Simulation summary

compound	symmetry	functional	remark	result
hexagonal ordered AlTe0.5Se0.5	P-6m2	optPBE-vdW	-	hole conductivity effective mass (directional harmonic mean) 0.391 m_e; modulus of rigidity (Hill average) 14.26 GPa; modulus of elasticity (Hill average) 35.58 GPa; elastic stiffness constant C11 75.52 GPa; elastic stiffness constant C12 19.97 GPa
rhombohedral CdAlSbS	R3m	MGGAC	-	hole conductivity effective mass (directional harmonic mean) 0.299 m_e
orthorhombic Ba2SrO3 (barium strontium oxide)	Immm	DFT-LDA	doubtful	hole conductivity effective mass (directional harmonic mean) 0.952 m_e
K2MgHfTe4	I-42m	GGA-PBEsol	-	hole conductivity effective mass (directional harmonic mean) 0.791 m_e; modulus of rigidity (Hill average) 10.57 GPa; modulus of elasticity (Hill average) 26.87 GPa; elastic stiffness constant C11 31.26 GPa; elastic stiffness constant C12 10.25 GPa
Li2CuRh3S6	R-3	rMS-RPBEl	-	hole conductivity effective mass (directional harmonic mean) 1.209 m_e
Ba2AuInO4	P4/mmm	LAK	doubtful	hole conductivity effective mass (directional harmonic mean) 0.663 m_e
monoclinic ZnThBr6 (zinc thorium bromide)	C2/m	rVV10	-	hole conductivity effective mass (directional harmonic mean) 1.534 m_e; modulus of rigidity (Hill average) 9.85 GPa; modulus of elasticity (Hill average) 25.48 GPa; Poisson's ratio νH in the Hill approximation 0.293
orthorhombic ScAgSnS3 (scandium silver tin sulfide)	Cmc2_1	GGA-PBEsol	-	hole conductivity effective mass (directional harmonic mean) 0.751 m_e; modulus of rigidity (Hill average) 21.96 GPa; modulus of elasticity (Hill average) 56.00 GPa; highest phonon frequency at q = 0 for the cell used in the calculation 350.3 cm-1; Poisson's ratio νH in the Hill approximation 0.275; polycrystalline P-wave velocity 3.862 km/s
CaMg5N4	C2	r²SCAN	doubtful	hole conductivity effective mass (directional harmonic mean) 0.533 m_e
tetragonal Rb2CaF4 (rubidium calcium fluoride)	I4/mmm	r²SCAN	doubtful	hole conductivity effective mass (directional harmonic mean) 5.423 m_e
monoclinic ZnCdInPN4	Pc	r²SCAN+D4	-	hole conductivity effective mass (directional harmonic mean) 1.018 m_e
monoclinic Ba2Cu2STeSe	Cm	r²SCAN	doubtful	hole conductivity effective mass (directional harmonic mean) 0.607 m_e
Mg3ZnO2S2	C2	r²SCAN	doubtful	hole conductivity effective mass (directional harmonic mean) 4.183 m_e
trigonal SrGe2S3	P-3m1	optB88-vdW	-	hole conductivity effective mass (directional harmonic mean) 0.304 m_e
orthorhombic ordered Sn0.25Ge0.25Si0.5O2	Immm	MS0	-	hole conductivity effective mass (directional harmonic mean) 1.356 m_e
triclinic ordered BaAs1.25P1.75	P1	DFT-LDA	-	hole conductivity effective mass (directional harmonic mean) 0.885 m_e